Calculated properties

1. In2AlGaSe6 in R3m, +1.5% axial strain in the [11-20] direction: r2SCAN+D3(BJ) volume 25.6 Å^3/atom